DFT results

CH<sub>3</sub>OH* → CH<sub>3</sub>O* + H* on Mo(110) precovered with 2.9 (CH<sub>3</sub>)<sub>3</sub>CN/nm², 1.75 nm² cell by harmonic transition-state theory on r2SCAN+rVV10//rev-vdW-DF2 (remark: the same calculation in rev-vdW-DF2 missed its lab check on clean surfaces' barriers; any barrier to entering the layer is left out) => log10 of the reactive uptake coefficient at 300 °C, excluding site blocking by the layer -0.3
RuO<sub>4</sub>* → RuO<sub>3</sub>* + O* on Ru(0001) precovered with 5.9 CO/nm², 1.02 nm² cell by harmonic transition-state theory on r2SCAN+rVV10//rev-vdW-DF2 (remark: the same calculation in rev-vdW-DF2 missed its lab check on clean surfaces' barriers; may be too fast, as any rise to the separated fragments isn't counted) => log10 of the reactive uptake coefficient at 300 °C, excluding site blocking by the layer 0.0